{"formula": "Sc3Pd2Sn4", "sg": "P-6, hexagonal", "xc": "DFT (PBEsol)", "remark": "without LO-TO splitting", "highest phonon wavenumber at q = 0 (without LO–TO splitting) [cm^-1]": 190}
{"formula": "ZrTiPd2Si2", "sg": "R3m, rhombohedral", "xc": "HSE06 hybrid DFT", "formation energy [eV per atom]": -0.83}